At the r2SCAN+rVV10 level, BaMgBiH (P3m1) shows a hole effective mass mh* in the (001) plane of 0.53 m_0 and a c-axis hole effective mass of 2.3 m_0.